Simulation summary

formula; system; theory; remark; result
MoO2Br2* → MoOBr2* + O* on Mo(110) precovered with 10.7 NH/nm²; 1.12 nm² cell; harmonic transition-state theory on RPBE//rev-vdW-DF2; "the layer rearranges into a higher form than its reference, and a lower one may exist; no saddle, and the path may rise further; may be too fast, as any rise to the separated fragments isn't counted"; "log10(k_1/s⁻¹), forward step, T = 200 °C 2.5; log10(k_1/s⁻¹), forward step, T = 300 °C 4.3; log10(k_1/s⁻¹), forward step, T = 400 °C 5.5; base-10 logarithm of the reaction probability per incident gas molecule at 300 °C, if not blocked by the layer -4.6"
CCHCHCCHC* dissociation into CHCCHCHC* and C* on Rh(111) with 6.0 preadsorbed O atoms per nm²; 1.01 nm² cell; harmonic transition-state theory on optB88-vdW//rev-vdW-DF2; "the same calculation in rev-vdW-DF2 missed its lab check on clean surfaces' barriers; the layer rearranges into a higher form than its reference, and a lower one may exist"; "log10(k_1/s⁻¹), forward step, T = 200 °C -1.9; log10(k_1/s⁻¹), forward step, T = 300 °C 0.7; log10(k_1/s⁻¹), forward step, T = 400 °C 2.6; log10 of the site-normalized backward rate constant in s⁻¹ at unit coverages, 300 °C 4.3"
surface reaction CH3C(C)CHC(CH3)CH2O_ads → CH3C(C)CHC(CH3)CHO_ads + H_ads on single-crystal Ru(0001); -; harmonic transition-state theory on rev-vdW-DF2; this method missed its lab check on barriers; "log10(k_1/s⁻¹), forward step, T = 200 °C 7.9; log10(k_1/s⁻¹), forward step, T = 300 °C 8.9; log10(k_1/s⁻¹), forward step, T = 400 °C 9.6; log10 of the site-normalized backward rate constant in s⁻¹ at unit coverages, 300 °C 4.3"